According to r2SCAN, molybdenum incorporated on the bismuth sublattice (site 2 of 2) in orthorhombic Ca2Bi2O7 (Imma) (1 in every 8 substituted) (remark: doubtful) has a substitution energy E_sub of -4.75 eV. According to r2SCAN, a neutral magnesium self-interstitial in trigonal Mg3La3Ir2Au (P31m) (vs. pure elements, 27 atoms/cell) (remark: doubtful: it includes the strain energy of another functional's geometry) has a formation energy of 2.90 eV. According to r2SCAN+SOC, bromine incorporated on the tellurium sublattice (next to 2 Cd and 2 Zn) in orthorhombic ordered Cd0.6Zn0.4Se0.2Te0.8 (F222) (1 in every 12 substituted) (remark: doubtful: it includes the strain energy of another functional's geometry) has a substitution energy E_sub of 0.77 eV. According to r2SCAN, the (010) triclinic BaIrO5 surface (P-1) (11.6 Å slab) has a surface energy of 0.43 J/m^2. At the PET-OMAD-S (machine-learned potential) level, orthorhombic Ag2HgSnSe2Te2 (Fmm2) shows a V/N of 30.1 A^3/atom. At the HSEsol level, the (100) surface of GaAl4N5 (I-4) (13.9 Å film) shows an E_vac − E_VBM of 6.52 eV. At the r2SCAN level, the (10-10) rhombohedral Sc2Pd4ZnIn surface (R-3m) (6.5 Å slab) shows a surface energy of 1.46 J/m^2. According to PET-OMAD-S (machine-learned potential), SrMg2Rh (Cmcm) has an isotropic shear modulus μ (Hill approximation) of 24.25 GPa, an E_Hill of 60.77 GPa, a ν (Hill average) of 0.253, a longitudinal sound speed in the polycrystalline material of 4.188 km/s, a transverse wave speed c_T in a polycrystalline solid of 2.408 km/s and a θ_D from the mean sound velocity of 277.0 K. According to r2SCAN, the (110) surface of Rh4Pt5Zn (P4/mmm) (3.9 Å film) has a surface energy of 2.21 J/m^2. At the r2SCAN level, the (110) orthorhombic TiVO4 surface (C2221) (9.2 Å slab) (remark: doubtful: the cells may differ in a second way, such as a distortion that only some of them made, so their differences needn't come from the stated change) shows a largest local spin magnetic moment μ_spin of 1.436 μ_B. According to HSE06, S substituting for Br in Ba2F2BrI (P4mm) (1 in 4) has a substitution energy E_sub of 2.69 eV. At the HSE06 level, a neutral manganese monovacancy (site 1 of 4) in trigonal NbMn8Ru3 (P3m1) (vs. pure elements, 36 atoms/cell) (remark: doubtful: it includes the strain energy of another functional's geometry) shows a formation energy of 0.22 eV.